First-principles data

Si(111) with one H on each top Si atom, etch step (*Si)Ge(OH)3 → *Si(OH) + Ge(OH)2(g) (Ge(OH)2 leaving), surface unit cell of 1.15 nm² / r2SCAN+rVV10 / r(Si-O) at the TS, bond formed: 2.11 Å / germanium-oxygen distance in the transition-state geometry, for the bond that breaks: 1.93 Å / germanium-silicon distance in the transition-state geometry, for the bond that breaks: 2.46 Å / lower bound on the imaginary frequency of the transition state: 192 1/cm
OH-terminated a-SiO₂, 4.1 OH/nm², etch step (*O)2Si(OH)2 + H2O(g) → (*O)Si(OH)3 + *OH (H2O breaking the Si-O back bond, with a neighbouring group of the surface as the proton's relay), initial first coordination shell of one Si: four O neighbors at 1.60, 1.63, 1.64, 1.64 Å, in-plane cell area 1.45 nm² / r2SCAN+rVV10 (remark: one patch of a glass that a learned potential made; one site of one small amorphous model; the surface is metastable, as it has a lower form) / r(Si-O) at the TS, bond formed: 1.69 Å / O-H distance at the transition state (a bond that the reaction forms, shorter of two): 1.09 Å / O-H distance at the transition state (a bond that the reaction forms, longer of two): 1.92 Å / r‡(O-H), shorter of two cleaved bonds: 1.01 Å / O-H distance at the transition state, a bond that the reaction breaks, longer of two: 1.39 Å / silicon-oxygen distance in the transition-state geometry, for the bond that breaks: 3.35 Å